{"formula": "W4Mo", "sg": "C2/m", "case": "+2.4% biaxial strain in the (100) plane", "xc": "PET-OMat-S (machine-learned potential)", "energy relative to the unstrained cell [meV/atom]": 27.70, "mean in-plane stress, positive in tension [GPa]": 11.15}
{"formula": "Cd3 S1 Se1 Te1", "sg": "P3m1, No. 156", "xc": "DFT-r2SCAN", "mean electron effective mass [m_e]": 0.10}
{"formula": "cubic ZrO2", "sg": "Fm-3m", "xc": "DFT-PBEsol", "bulk modulus [GPa]": 255, "observed": "ZrO2 (cubic, Fm-3m): bulk modulus 239 GPa (film, nanostructure, nanocrystalline, 5-10 nm grains, stabilizer-free, derived from indentation, nanoindentation)"}
{"formula": "α-quartz germanium(IV) oxide", "sg": "P3221, No. 154", "case": "+1% (0001) biaxial strain", "xc": "DFT-PBEsol", "static dielectric constant": 6.3, "observed": "unstrained GeO2 (phase not stated): static permittivity 7.44 (in the basal plane, 298 K, infrared)"}
{"formula": "Al1 As1 Ga1 P1", "sg": "Pmm2, No. 25", "case": "-2.4% strain along [010], no Poisson relaxation", "xc": "GFN1-xTB (tight binding)", "energy relative to the unstrained cell [meV/atom]": 4.921, "uniaxial stress, positive in tension [GPa]": -3.064}
{"formula": "Ga4TeSe3", "sg": "P3m1", "case": "+0.75% uniaxial strain along [11-20]", "xc": "rVV10", "mean transverse strain [%]": -0.202}
{"formula": "Hf1 La3 Ni5 O14", "sg": "P321, No. 150", "xc": "PBE+U", "largest spin moment on one atom [μB]": 2.090}
{"formula": "TaSi2C3", "sg": "P3m1", "case": "+1% biaxial strain in the (0001) plane", "xc": "PET-OMat-S (machine-learned potential)", "energy relative to the unstrained cell [meV/atom]": 3.190, "mean in-plane stress, positive in tension [GPa]": 4.210}